Computed values

Crystal & Space group & Functional & Result \\
\hline
Bi3AsO7 & No. 20 & r2SCAN & electrons per atom (filled shells, Bi 6s) 1.8; band centre from the valence band top (filled shells, Bi 6s) -8.47 eV; electrons per atom (filled shells, Bi 6p) 1.3; band centre from the valence band top (filled shells, Bi 6p) -4.35 eV; electrons per atom (filled shells, As 4s) 0.7; band centre from the valence band top (filled shells, As 4s) -10.21 eV \\
yttrium platinum nitride Y2PtN2 & No. 139 & r2SCAN & colour CIELAB (L*) 69; colour CIELAB (a*) 4; colour CIELAB (b*) 23; colour CIELAB (C*) 23 \\